Simulation summary

Ca₃Mg₂Cu₂P₄ (space group P-3m1)
functional: r2SCAN meta-GGA
root-mean-square displacement of Ca along one axis at 0 K: 0.051 angstrom
root-mean-square displacement of Mg along one axis at 0 K: 0.055 angstrom
root-mean-square displacement of Cu along one axis at 0 K: 0.047 angstrom
root-mean-square displacement of P along one axis at 0 K: 0.050 angstrom